{"formula": "Os", "sg": "P63/mmc, #194", "case": "dissolved Hf", "xc": "optB86b-vdW on r2SCAN geometries", "remark": "the same calculation in r2SCAN missed its lab check on differences between solutes", "equilibrium E_a for diffusion via vacancies, from the ground-state site [eV]": 5.98}
{"formula": "amorphous In-Ga-Zn oxide (In:Ga:Zn = 1:1:2)", "case": "Zn atom (bonded to 4 O; 3.20 Å from the defect) at an O vacancy (charge +2; the missing O was bonded to 1 In, 1 Ga and 1 Zn; nearest metals In at 2.2 Å, Ga at 2.3 Å, Zn at 2.4 Å, Zn at 3.2 Å and Zn at 3.3 Å)", "xc": "r2SCAN meta-GGA", "remark": "not checked against measurements; a learned potential made the glass; without the cell's charged background, about 0.2 eV higher per unit of positive charge; with the core hole its sign may differ", "initial-state Zn 1s binding energy relative to the average for zinc in the defect-free film [eV]": 0.43, "Zn 1s BE shift (initial state only, same atom, defective minus pristine) [eV]": 0.20}
{"formula": "InGaZnO4 (amorphous)", "case": "O atom (bonded to 2 In and 1 Ga; 3.38 Å from the defect) at an O vacancy with one H 2.2 Å away (charge -1; as H on metal; the missing O was bonded to 1 In, 1 Ga and 1 Zn; the metals nearest to the vacant site are In at 1.6 Å, Ga at 1.7 Å, Zn at 2.5 Å, Zn at 2.7 Å and Ga at 3.7 Å)", "xc": "LAK on r2SCAN geometries", "remark": "such values missed their lab check; a learned potential made the glass; metals trap two of the electrons, and in HSE06 such forms are almost never as stable as charge +1", "¹⁷O quadrupolar coupling constant C_Q [MHz]": 5.23}
{"formula": "GaN", "case": "boron on the nitrogen site, -1 charge state with 1 unpaired spin, without phonon-carrier scattering, isotropic average", "xc": "r2SCAN + T-matrix and Boltzmann transport", "remark": "this method missed its lab check on dopants that give free carriers; the defect's scattering is probably a little low; leaves out scattering by the defect's spin or reorientation; the change in the bonds probably reaches beyond the atoms calculated", "lattice thermal conductivity (LTC) with 1 × 10^17 defects/cm^3 at T = 300 K [W/(m·K)]": 240, "κ_lat(300 K) at a defect concentration of 1×10¹⁸ cm⁻³ [W/(m·K)]": 236, "phonon thermal conductivity at 300 K and a defect density of 1 × 10¹⁹ cm⁻³ [W/(m·K)]": 202, "phononic thermal conductivity at 300 K with 1 × 10²⁰ defects per cubic centimeter [W/(m·K)]": 102, "k_L (300 K, defect conc. 1e21 cm⁻³) [W/(m·K)]": 29.7}
{"formula": "fluorinated monoclinic HfO2(-111), with 18.3 F per nm²", "case": "ligand transfer F* + PCl3 → Cl* + PFCl2, which hands Cl to a top Hf atom (originally bonded to 5 F and 3 O), 1.31 nm² cell", "xc": "r2SCAN+rVV10", "remark": "this method missed its lab check on barriers; a lower path may exist; other bonds change too; the product has a lower form; the starting site has a lower form; the surface is metastable, as it has a lower form", "overall energy barrier, desorption included (largest energy rise from any state to any later state) [eV]": 1.54}
{"formula": "V_O–2H complex near the o-HfO2(100)/a-SiO2 interface", "case": "in o-HfO2, 0.7 Å away from interface 1", "xc": "HSE06 hybrid DFT", "remark": "one site in one model; one charge is only metastable; this method missed its lab check", "position of the -1/-2 level above the valence-band top of orthorhombic HfO2 [eV]": 6.29}
{"formula": "c-In2O3", "case": "pair made of zinc on the indium site and nitrogen on the oxygen site, charge +2, spin 1, on the In site with 6 O at a mean 2.19 Å, about C1 symmetry, nucleus: In with 5 O at 2.10 to 2.17 Å, 3.35 Å from the atom with the most spin", "xc": "HSE06 hybrid DFT", "e²Qq/h of ¹¹⁵In [MHz]": 224, "EFG asymmetry parameter η": 0.24, "atomic spin population (Voronoi partitioning) [electrons]": 0.008, "PAW-sphere s spin population of the atom [electrons]": 0.001, "p-projected spin magnetization within the atom's PAW sphere [electrons]": 0.003, "d-orbital spin population in the atom's PAW sphere [electrons]": 0.003}
{"formula": "Ir", "sg": "Fm-3m, #225", "case": "Si-O pair (Si on Ir's site and O off-centre on a vacant Ir site), 108-site supercell, pair separation 4.26 Å, lattice-site separation 4.72 Å, 1 common host neighbor, O coordinated by 3 Ir", "xc": "RPBE on rescaled r2SCAN geometries", "remark": "the same calculation in r2SCAN missed its lab check on indium's pairs in Cu and Ag; may include binding to the vacancy beside O; the interaction reaches far, so further shells and periodic images may matter", "binding energy (positive for attraction) [eV]": 0.103}
{"formula": "slab model of the tetragonal Hf0.5Zr0.5O2 (112) surface (P42/nmc, free-standing, 8 cation layers)", "case": "indexed with a = 3.6 Å, b = 3.6 Å, c = 5.2 Å, Hf and Zr on alternating planes, each surface with 1 NH in place of O per 37 Å²", "xc": "one-shot HSE06 on r2SCAN+rVV10 orbitals and geometries", "remark": "not checked against measurements; it may have no barrier to the lower form; rough, as the bare film leaves this phase; only metastable", "energy per O-to-NH exchange on the clean film by reaction with NH3 and loss of H2O (products minus reactants) [eV]": 1.197}
{"formula": "reaction H2* → 2 H* on Si-terminated MnP-type RhSi(011) (axes b < a < c) precovered with 8.8 Cl per nm²", "case": "in-plane cell area 1.58 nm²", "xc": "rev-vdW-DF2", "remark": "this method missed its lab check on clean surfaces' barriers", "activation energy from the adsorbed reactant [eV]": 0.07, "reverse barrier height, E_b,rev, from products at infinite separation on the surface [eV]": 0.63, "energy of the activated complex relative to the reactant in the gas phase [eV]": -0.07}
{"formula": "NiSi", "sg": "Pnma, #62", "case": "interstitial bromine, Br replaces Si, displaced Si sits on a Ni site, displaced Ni goes off-lattice (lowest-energy site), 6 Ni/3 Si neighbours, vs. gas-phase Br2", "xc": "r2SCAN+rVV10 on rescaled r2SCAN geometries", "remark": "not checked against measurements; the small cell strains the interstitial, raising its energy", "solution energy without ZPE correction [eV]": 5.37, "solution energy including r2SCAN zero-point energy [eV]": 5.39}
{"formula": "rutile TiO2", "sg": "P42/mnm, #136", "case": "pair made of interstitial hydrogen and aluminum on the titanium site, charge -1, spin 1/2, about C1 symmetry, nucleus: Ti with 6 O at 1.87 to 2.05 Å, 2.89 Å from the atom with the most spin", "xc": "DD-PBE0 on HSE06 geometries", "remark": "not checked against measurements", "quadrupole coupling constant eQV_zz/h for titanium-47 [MHz]": 17.3}